Simulation summary

At the HSE06-D3(BJ) on r²SCAN+rVV10 geometries level, a bilayer of PtSSe (Se-Pt-S from the bottom) on PtSSe (S-Pt-Se from the bottom) in AbC BcA stacking (sites lettered from the bottom, anions in capitals) (remark: not checked against measurements; sensitive to the layer spacing, which this method didn't relax) shows an energy relative to AbC AbC stacking of 26.82 meV per unit cell.